With a mean-field microkinetic model on RPBE//rev-vdW-DF2 (worse than guessing on published processes), we obtain for Ru(MeCp)2/H2O thermal ALD of Ru on Ru(0001) (doses: 10 Pa for 2 s then 100 Pa for 10 s, with 5 s purges) (remark: this model missed its lab check; the model has no sink for the precursor's carbon, so any that stays limits growth; no growth of Ru; that may be false, as this functional puts deposition too far uphill) a net growth per cycle of ruthenium at a deposition temperature of 100 °C of 0.00 atoms/nm², a net growth per cycle of ruthenium at a deposition temperature of 200 °C of 0.00 atoms/nm², a net growth per cycle of ruthenium at a deposition temperature of 300 °C of 0.00 atoms/nm² and a net growth per cycle of ruthenium at a deposition temperature of 400 °C of 0.00 atoms/nm².